{"formula": "NbV₆Mo₂", "sg": "C2/m", "xc": "DFT (r2SCAN)", "cell volume per atom [Å³ per atom]": 14.3}
{"formula": "Hf₃ZrSe₃Te₅", "sg": "P3m1", "case": "I replacing Te (site 1 of 5), on 1 of 20 sublattice sites", "xc": "r²SCAN+D3(BJ)", "a [Å]": 3.891, "unit cell dimension c [Å]": 26.33, "average bond length at the dopant site (3 nearest neighbors) [Å]": 2.990, "change in cell volume per atom [%]": -0.062}
{"formula": "Ba₃LaIn₄", "sg": "P4/mmm", "xc": "HSEsol", "cell volume per atom [Å³ per atom]": 35.2}
{"formula": "YMoN₃", "sg": "Pmc2₁", "xc": "HSE12s", "calculated energy gap [eV]": 2.01}
{"formula": "Mn₂Co₂₁B₆", "sg": "Fm-3m", "case": "Al replacing B, on 1 of 6 sublattice sites", "xc": "DFT (r2SCAN)", "ΔE_sub [eV]": 2.12}
{"formula": "KAuCl₄", "sg": "P2₁/c", "case": "neutral K self-interstitial, 24-site supercell, all Δμ = 0 relative to the elemental phases", "xc": "r²SCAN+D3(BJ)", "remark": "doubtful: it includes the strain energy of another functional's geometry", "formation energy [eV]": -2.85}
{"formula": "BaAu₂AgGa", "sg": "I-4m2", "xc": "hybrid DFT (HSE06)", "remark": "doubtful: it includes the strain energy of another functional's geometry", "E_form [eV atom⁻¹]": -0.44}
{"formula": "Cs₂AgCoI₆", "sg": "P-3m1", "xc": "DFT (r2SCAN)", "E_form [eV atom⁻¹]": -0.96}
{"formula": "ZrTi3Nb3", "case": "(001) film, about 15 Å thick (on the ordered crystal's own axes), with Sc for the outermost Zr", "xc": "DFT (r2SCAN)", "E_vac − E_F [eV]": 3.19}
{"formula": "La₂H₅", "sg": "I4₁/amd", "case": "(110) face, 9.7 Å thick", "xc": "DFT (PBEsol)", "E_vac − E_F [eV]": 1.79}
{"formula": "BaMgAg", "sg": "I4/mmm", "case": "neutral Mg self-interstitial, simulation box of 30 atoms", "xc": "DFT (r2SCAN)", "maximum change in position of a host atom [Å]": 2.704}
{"formula": "KFeO₂", "sg": "I-42d", "case": "Mn replacing Fe, on 1 of 8 sublattice sites", "xc": "r²SCAN+rVV10", "net spin magnetization integrated over the cell [μ_B]": 1, "highest spin moment of any atom [μ_B]": 3.662}